Simulation summary

When AcNbO4 (I-4) is calculated with r2SCAN+rVV10, the net magnetic moment μ is 0.00 μB/atom.

When NaBiSe2 (R-3m) is calculated with r2SCAN+rVV10, the net magnetic moment μ is 0.00 μB/atom.